Simulation summary

pristine α-Al2O3(0001), surface Al atom (bonded to 5 O; 1.5 Å below the adsorbate-free surface's top heavy atom) beside reacted SiMe2(NMe2)2 (split into C4H12NSi (on Al and O) and C2H6N (on Al)), at a coverage of 0.73/nm² by r2SCAN ΔSCF on r2SCAN+rVV10 geometries (remark: its lab check passed, but had no case like this; its calibration, in a metal, may not carry over; other products may be lower) => Al 2p3/2 binding energy (referenced to the vacuum level of the adsorbate-free surface, calibrated to one measured line) 78.88 eV